formula  space group  system  method  remark  result
InGaZnO₄ (indium gallium zinc oxide)  -  recoiling O atom, layered, Ga/Zn-ordered structure, axes b < a < c, bonded to 1 Ga and 3 In, 182-atom cell at 0 K, kicked along [-0.05 1 0.05], 39° from pointing at a bonded neighbour, on a line that passes 0.5 Å from the O atom 3.3 Å ahead, one trajectory after a recoil of 15.7 eV  r2SCAN molecular dynamics  may be off, as a trajectory didn't conserve energy well  distance between the recoiling atom and its original site 27.9 fs into the recoil 2.54 Å; distance between the recoiling atom and its original site 41.22 fs into the recoil 3.15 Å; distance between the recoiling atom and its original site 64.1 fs into the recoil 3.85 Å; distance between the recoiling atom and its original site 94.28 fs into the recoil 3.92 Å; distance between the recoiling atom and its original site 139.28 fs into the recoil 3.92 Å; distance between the recoiling atom and its original site 209.83 fs into the recoil 3.53 Å
amorphous In-Ga-Zn oxide (In:Ga:Zn = 1:4:1)  -  Ga atom (bonded to 5 O; 3.01 Å from the defect) at an O vacancy holding two H (charge 0; as two H on metals; the missing O was bonded to 3 Ga and 1 Zn; nearest metals Ga at 1.7 Å, Ga at 2.0 Å, Ga at 2.4 Å, Zn at 2.7 Å and Ga at 3.5 Å)  LAK on r2SCAN geometries  such values missed their lab check; a learned potential made the glass  ⁷¹Ga quadrupole coupling C_Q (eQV_zz/h) 12.5 MHz
Si vacancy near the interface of pseudomorphic Ge on Si(001)  -  3.4 Å into the Si from interface 1, at a site bonded to 4 Si  r²SCAN  one site in one model; shallow levels aren't counted  stable charge q for E_V ≤ E_F ≤ E_C of Ge -2 e
(Ca, Ti) co-doped layered hexagonal AlN with 8.33% Ca and 8.33% Ti on the cation sites, layers held flat  -  clamped to the wurtzite phase's (0001) plane at +1% biaxial strain, one quasi-random Al40Ca4Ti4N48 cell  PBEsol  not checked against measurements  relative energy with respect to the wurtzite film 254.4 meV per formula unit
Rh  Fm-3m  cleavage through a sheet of Zr on Rh sites in the (111) plane, 4.0 Zr per nm² or 1 per 4 primitive cells of the plane, neutral cell, cut between atomic planes 2.19 Å apart  r²SCAN  not checked against measurements; r2SCAN probably overstates the clean faces' magnetism  change in work of separation per Zr solute atom vs. the undoped crystal, without surface relaxation -0.01 eV; critical cleavage stress σ_c for rigid separation 32.6 GPa; relative change in cohesive strength (peak traction) vs. the pure crystal -5.6 %
bulk solid ZrF₄  C2/c  etch reaction ZrF4(s) + N2H4(g) → ZrF4(N2H4)(g)  rev-vdW-DF2//r2SCAN+rVV10  only r2SCAN+rVV10 has a lab check's verdict  net reaction energy per atom removed 0.92 eV
additional F atom in a-W₂C  -  in one cell, at the highest saddle of the easiest endless path, with nearby atoms W 2.13, W 2.18, W 2.24, C 2.26, C 2.40, W 2.48, W 2.65, W 2.72 Å away  r²SCAN  a learned potential made the glass  F net atomic charge (Bader partitioning) -0.81 e; approximate partial atomic volume of fluorine 9.0 Å³; greatest distance moved by a host atom (one of the tungsten atoms) 0.28 Å
the first transition state in the aqueous cleavage of the Si-O bond of Si(OH)3-OPO(OH)2 (a cluster model of phosphosilicate glass) by HF with HCl  -  3 further explicit waters, etchant at 1 mol/L, its parts already together, associative path; at this point: Si-F forms and H transfer  B3LYP-D4/C-PCM  -  distance between the central Si and the leaving O 1.666 Å; imaginary frequency (absolute value) 162 1/cm; forming Si–F bond distance 2.139 Å; angle between the incoming and leaving groups at the reaction center 83 °
the reaction CF4* → CF3* + F* on Co(0001)  -  -  optB88-vdW//rev-vdW-DF2  the same calculation in rev-vdW-DF2 missed its lab check  barrier height from the adsorbed reactant to the transition state 1.46 eV; transition-state level on the energy profile, with the gas-phase reactant as zero 1.25 eV
4H-carborundum  -  Ruᵢ, net spin 1 μB at charge +1 and 0 μB at charge 0, in a metastable form at charge +1  r²SCAN  one charge is never the lowest (negative U); this method missed its lab check  transition level ε(+1/0) measured from the VBM 1.13 eV; transition level ε(+1/0) measured down from the CBM 1.48 eV
In vacancy near the HfO₂/InAs(001) interface with In termination  -  3.5 Å into the InAs from interface 2, the lower cation-terminated (001) face of InAs against HfO2, at a site bonded to 4 As  HISS  one site in one model; the defect moves or rebonds away from this site; not converged with the cell's size; the same calculation in HSE06 missed its lab check  U_eff (q = 0) -0.73 eV
amorphous multicomponent oxide with In, Ga and Zn cations in a mole ratio of 1:2:1  -  Zn atom (bonded to 5 O; 3.79 Å from the defect) at an O vacancy holding one H (charge -1; as H on metal; the missing O was bonded to 1 In and 2 Ga; nearest metals Ga at 1.9 Å, In at 2.0 Å, Ga at 2.5 Å, Zn at 2.7 Å and In at 3.1 Å)  HSE06 on r2SCAN geometries  such values missed their lab check; a learned potential made the glass; metals trap two of the electrons, and in HSE06 such forms are almost never as stable as charge +1; includes a lasting rearrangement of the glass  electric quadrupole interaction constant C_Q(⁶⁷Zn) -12.2 MHz